Computed values

Pd2Si (P-62m), Si vacancy, the 2c Si site by r2SCAN + dilute-defect thermodynamics (remark: not checked against measurements; the crystal distorts easily, so it may depend on the cell; a host atom left its site as it relaxed; may depend on the cell's size) => effective formation energy at low temperature (stoichiometric crystal) 1.28 eV
Al₂Y (Fd-3m), antisite yttrium on the aluminum sublattice (YAl) by r2SCAN + dilute-defect thermodynamics (remark: not checked against measurements) => effective formation energy at low temperature (stoichiometric crystal) 2.10 eV
pentamolybdenum trisilicide (I4/mcm), molybdenum self-interstitial (Moᵢ), displacing one Si atom from its lattice site by r2SCAN + dilute-defect thermodynamics (remark: not checked against measurements) => effective formation energy at low temperature (stoichiometric crystal) 5.73 eV
CuAl (C2/m), Al vacancy, the 4i Al site whose nearest neighbor is Cu at 2.43 Å, cell with β = 125° by RPBE + dilute-defect thermodynamics (remark: not checked against measurements) => effective formation energy at low temperature (stoichiometric crystal) 1.21 eV
Al₃Ni₂ (P-3m1), missing nickel atom (VNi) by r2SCAN + dilute-defect thermodynamics (remark: not checked against measurements) => effective formation energy at low temperature (stoichiometric crystal) 0.79 eV
hafnium monosilicide (Pnma), missing hafnium atom (VHf) by RPBE + dilute-defect thermodynamics (remark: not checked against measurements) => effective formation energy at low temperature (stoichiometric crystal) 1.95 eV
tantalum trialuminide (I4/mmm), antisite aluminum on the tantalum sublattice (AlTa), Strukturbericht D0_22 by RPBE + dilute-defect thermodynamics (remark: not checked against measurements) => effective formation energy at low temperature (stoichiometric crystal) 2.12 eV
Al5W (P6322), W on Al's site, the 2b Al site by PBEsol + dilute-defect thermodynamics (remark: not checked against measurements) => effective formation energy at low temperature (stoichiometric crystal) 1.47 eV